DFT results

| Crystal | Space group | Case | Functional | Remark | Relaxation volume at charge +2, Fermi level at the top of the valence band [Å³] | Relaxation volume ΔV_rel of the +2 charge state, Fermi energy at the conduction band edge [Å³] |
|---|---|---|---|---|---|---|
| θ-Al2O3 | C2/m | interstitial Ni, in the lowest form on its migration path | r²SCAN | a rival form or path lies close; not checked against measurements | 12.2 | 26.6 |